DFT results

We ran r2SCAN on r2SCAN+rVV10 geometries on a surface Ge atom (bonded to H and 2 Ge, and to F of the adsorbate; level with the adsorbate-free surface's top heavy atom) beside reacted NF3 (split into F2N (on Ge) and F (on Ge)) on Ge(100)-(2×1), with one H on each dimer atom (coverage 0.78 per nm²) (remark: other products may be lower) and found that its net Bader charge of the germanium atom in the ground state is 0.93 e and its atoms-in-molecules (AIM) charge on Ge with the core vacancy present and its charge counted is 0.80 e.